At the r2SCAN level, a Ga atom (bonded to 4 O at 1.84 to 1.89 Å) in amorphous mixed oxide of indium, gallium and zinc in the atomic proportions 2:2:1 (defect-free, quenched sample 6) (remark: such values missed their lab check; a learned potential made the glass) shows a C_Q(⁷¹Ga) of 16.4 MHz and a quadrupole asymmetry parameter η of 0.36.
According to r2SCAN+rVV10, the band of the antisymmetric deformation of GeH3 bonded to Ge (mixed with the antisymmetric deformation of GeH3 bonded to Si; 3 modes per cell) at the reacting site after the step Ge2H6(g) → GeH3* + GeH3* (at neighbouring atoms of two dimers in one row (bare Si and bare Ge)) on otherwise H-passivated Si(001)-(2×1) surface (2.4 nm² cell) (remark: the product may have lower forms) has a position of the band's lowest-lying mode in the harmonic approximation of 869 cm-1 and a harmonic wavenumber of the highest mode in the band of 878 cm-1.
According to transition-state theory with Eckart tunneling on CCSD(T)//ωB97X-D3(BJ), the gas-phase oxidative addition IrCp(CO) + NH3 → IrH(NH2)Cp(CO) (remark: the same calculation in ωB97M-V missed its lab check on rates; needs a change of spin, so may be far slower; overstated, as the saddle lies below the reactants; may be far slower at low pressure; strong spin-orbit coupling is left out; its basis overbinds saddles with such heavy atoms, so the barrier is probably too low) has a log10 of the singlet-channel high-pressure limiting rate coefficient in cm³ molecule⁻¹ s⁻¹ at 100 °C of -9.3, a log10 of the singlet-channel high-pressure limiting rate coefficient in cm³ molecule⁻¹ s⁻¹ at 200 °C of -9.2, a log10 of the singlet-channel high-pressure limiting rate coefficient in cm³ molecule⁻¹ s⁻¹ at 300 °C of -9.3 and a log10 of the singlet-channel high-pressure limiting rate coefficient in cm³ molecule⁻¹ s⁻¹ at 400 °C of -9.6.
According to transition-state theory on optB88-vdW//r2SCAN+rVV10, the reaction O-H* + HfCp(NMe2)3 → O-Hf(C5H5)(NMe2)2* + HNMe2 (HfCp(NMe2)3 = (cyclopentadienyl)tris(dimethylamido)hafnium) at a full inhibitor layer of trimethoxy(propyl)silane (bound by Si(nPr)(OMe)3 + H* → SiC5H13O2* + CH4O; 2.5 per nm²), less one molecule per cell, on amorphous HfO2 with 6.7 OH per nm² (1.19 nm² cell, gas at 10 Pa) (remark: not checked against measurements; one patch of a glass that a learned potential made; with estimated vibrations) has a log10(net TOF / s⁻¹) at 150 °C, without competing reactions of -8.5, a log10(net TOF / s⁻¹) at 250 °C, without competing reactions of -7.8 and a log10(net TOF / s⁻¹) at 350 °C, without competing reactions of -7.4.